crystal & symmetry & system & method & volume [Å³/atom] \\
\hline
Al$_3$Be$_{12}$Mg$_{12}$Si$_{22}$P$_{47}$ & P1 & spin-unpolarized & LAK & 19 \\